Computed values

We ran r2SCAN on yttrium oxyselenide in P63/mmc and found that its volume is 17 A^3/atom.

When intermetallic NbNi3Ga2 in P4/mmm is calculated with r2SCAN, the position of the reflectivity dip is 600 nm and the R_min at the reflectivity dip is 42 %.

We ran r2SCAN on the lanthanum rhodium zinc arsenide La2Rh4ZnAs3 in P-4m2 and found that its L* (CIELAB colour) is 74, its a* coordinate in CIELAB color space is 4, its color parameter b* is -1 and its C* is 4.

When Ta6NiAl2 in P-62m is calculated with r2SCAN, the mean Ta Bader volume is 17.8 Å³, the mean Ni Bader volume is 15.4 Å³ and the mean Al Bader volume is 14.2 Å³.

We ran r2SCAN on intermetallic Sc2RhAl8 in P4/mmm and found that its ρλ along the worst axis is 26.3 ×10⁻¹⁶ Ω m².

When the rubidium lithium ytterbium fluoride Rb2LiYbF6 in Fm-3m is calculated with r²SCAN shifted to the HSE06 gap, the static index of refraction (electronic only) is 1.41, the ε_inf is 1.99, the RI at 589 nm is 1.41, the Abbe value is 170, the direct-transition absorption onset at α = 1 × 10⁴ cm⁻¹ is 6.69 eV and the calculated onset–gap separation (E_onset − E_gap) is 0.04 eV.

We ran r²SCAN+rVV10 on the Mössbauer signal from 121Sb nuclei in La4SbPTe2 in P2/m and found that its Sb IS vs. InSb is 1.17 mm/s, its quadrupolar coupling constant at the Sb nucleus is -0.66 mm/s, its Sb-site V_zz is 1.50 ×10²¹ V/m² and its η of the EFG at Sb is 0.12.

When the lanthanum rhodium fluoride LaRhF7 in P21/c is calculated with r2SCAN, the splitting between the top valence band and the next same-spin band is 0.00 eV.

When the calcium tin molybdenum oxide Ca2SnMoO6 in P21/c is calculated with HSE06, the calculated direct band gap is 1.76 eV.

When C7H6ClFN2S in P-1 is calculated with r²SCAN+rVV10, the formation energy per atom is -0.2 eV/atom.

We ran r²SCAN+rVV10 on La6Ge2BiSe3 in C2/m and found that its Im ε_inter at ħω = 0.5 eV is 0.66, its Im ε_inter at ħω = 0.75 eV is 2.8, its Im ε_inter at ħω = 1 eV is 6.5, its Im ε_inter at ħω = 1.25 eV is 8.9, its Im ε_inter at ħω = 1.5 eV is 9.5 and its Im ε_inter at ħω = 2 eV is 7.3.

We ran r2SCAN on Ta2Ni3Al in P63/mmc and found that its magnetic transition temperature (MFA) is 325 K, its paramagnetic Curie temperature θ_p is 324 K and its magnon energy bandwidth is 610 meV.

We ran r²SCAN+rVV10 on C28H28CuN2O8 in P-1 and found that its ratio of bulk to shear moduli (K/G) is 2.36, its P-wave velocity V_P is 3.21 km/s, its shear wave velocity is 1.67 km/s, its average sound velocity is 1.87 km/s, its Debye temperature is 266 K and its minimum lattice thermal conductivity κ_min is 0.83 W/m·K.

We ran r²SCAN+rVV10 on KAlPo2 in I4/mcm and found that its energy offset between the first and second valence bands is 0.06 eV.

We ran r2SCAN on the iron aluminum silicide FeAl3Si2 in I4cm and found that its ρλ along the worst axis is 80.3 ×10⁻¹⁶ Ω m².

We ran r2SCAN on the ruthenium aluminum phosphide Ru2AlP in P4/mmm and found that its formation energy per atom is -0.6 eV/atom.